Calculated properties

FePdCo2 (I4/mmm, no. 139), (001) biaxial strain, ε = -2.4% by CHGNet 0.3.0 (machine-learned potential) → V/N 12.3 Å³/atom